Simulation summary

[r²SCAN] SnCu₂MnTe₃Se (space group Cm): mean density of states in a window of roughly ±0.2 eV centred on E_F = 0.066 states/eV per atom, spin polarization near the Fermi level = 0.93 %, largest atomic spin magnetic moment = 4.391 μ_B
[GGA-PBEsol] W₃Ta₂Nb (space group P4/mmm): mean density of states in a window of roughly ±0.2 eV centred on E_F = 0.709 states/eV per atom, Hill-averaged shear modulus G_H = 82.80 GPa, Hill Young's modulus E_H = 224.5 GPa, elastic stiffness constant C11 = 395.2 GPa, elastic stiffness constant C12 = 188.6 GPa, elastic stiffness constant C13 = 193.6 GPa
[GGA-PBEsol] ZnCu₄Ge₂ (space group P4/mmm): mean density of states in a window of roughly ±0.2 eV centred on E_F = 0.258 states/eV per atom
[GGA-PBEsol] MgHfGa2 (space group P4/mmm): mean density of states in a window of roughly ±0.2 eV centred on E_F = 0.341 states/eV per atom, mean magnitude of the group velocity on the Fermi surface = 7.198 10⁵ m/s, Hill-averaged shear modulus G_H = 61.33 GPa, Hill Young's modulus E_H = 151.6 GPa, elastic stiffness constant C11 = 162.6 GPa, elastic stiffness constant C12 = 48.70 GPa
[optB88-vdW+SOC] VTi₄C₄ (space group I4/m), same cell size and shape as Ti₄HfC₄: mean density of states in a window of roughly ±0.2 eV centred on E_F = 0.553 states/eV per atom
[HSE] IrAgCu2Al4 (space group P3m1): mean density of states in a window of roughly ±0.2 eV centred on E_F = 0.187 states/eV per atom
[GGA-PBEsol] NiPdGeSi (space group Pmc2₁): mean density of states in a window of roughly ±0.2 eV centred on E_F = 0.279 states/eV per atom, Hill-averaged shear modulus G_H = 66.54 GPa, Hill Young's modulus E_H = 175.4 GPa, VRH Poisson's ratio = 0.318, speed of sound (longitudinal, polycrystalline) = 5.595 km/s, isotropic aggregate V_S = 2.888 km/s
[AM05] Co3Al2Ge2 (space group Immm): mean density of states in a window of roughly ±0.2 eV centred on E_F = 0.481 states/eV per atom
[PBEsol+SOC] RhBaSiO₆ (space group P312): mean density of states in a window of roughly ±0.2 eV centred on E_F = 0.636 states/eV per atom, largest atomic spin magnetic moment = 0.551 μ_B, largest orbital moment magnitude on any atom = 0.005 μ_B
[LDA] ZnNi₄Sc (space group F4̄3m): mean density of states in a window of roughly ±0.2 eV centred on E_F = 0.656 states/eV per atom
[vdW-DF2] Li₅Se (space group P6̄2m): mean density of states in a window of roughly ±0.2 eV centred on E_F = 0.369 states/eV per atom
[HSE] AgZr₅ (space group P4/mmm): mean density of states in a window of roughly ±0.2 eV centred on E_F = 0.842 states/eV per atom